Computed values

formula	space group	case	method	remark	result
clean Ir(111)	-	surface Ir atom (bonded to H and 9 Ir, and to Si of the adsorbate; 0.1 Å above the adsorbate-free surface's top heavy atom; one of 3 alike) beside the adsorbed product of the step SiH3* → SiH2* + H* (earlier: SiH4 dissociates at its bond to H), areal coverage of 0.98 per square nanometer	RPBE ΔSCF on r2SCAN+rVV10 geometries	its lab check passed, but had no case like this; one H had left the Si atom beforehand, which the equation doesn't show; the product may have lower forms	Ir 4f7/2 core-level binding energy relative to EF (calibrated against one experimental peak) 60.50 eV; Ir 4f7/2 binding energy shift relative to the substrate peak -0.31 eV
hydroxylated α-Al2O3(0001), with 15.3 bridging OH per nm²	-	reaction O-H* + SiMe4 → O-SiMe3* + CH4 (first ligand exchange), 1.37 nm² cell	RPBE//r2SCAN+rVV10	not checked against measurements	energy of adsorption of the unreacted species (exothermic taken as negative) 0.22 eV; reaction energy after byproduct desorption, relative to the separated reactants 1.24 eV; final-state energy with the by-product desorbed, referenced to the isolated reactants (best site found) -0.14 eV; reaction energy from isolated reactants to adsorbed products (before desorption) 1.37 eV; E_des of the gas-phase product -0.13 eV
3C-SiC	F-43m	substitutional magnesium on the silicon site (Mg_Si), total magnetic moment 3 μB for q = +1 and 2 μB for q = 0	HISS	such values missed their lab check	vertical luminescence energy for conduction-band electron capture, initial defect charge +1 1.61 eV; vertical absorption energy for exciting an electron from the defect at charge 0 to the conduction band 2.48 eV; classical (Franck-Condon) emission energy for radiative hole capture at charge 0 0.27 eV; vertical optical ionization energy, hole to the valence band, initial charge state +1 1.14 eV
dried amorphous SiO2, with strained, exposed Si and 1.4 free OH per nm²	-	C atom (bonded to H, 2 C and Mg; C-C 1.37 to 1.48 Å, C-Mg 2.34 Å) of intact adsorbed MgCp2, coverage 0.69 per nm²	r2SCAN on r2SCAN+rVV10 geometries	one small patch, and a learned potential made the glass; the surface is metastable, as it has a lower form; partly dissociated, with a bond stretched by over 18%; at best metastable, as a reacted form is lower	Bader charge on C in the ground state -0.35 e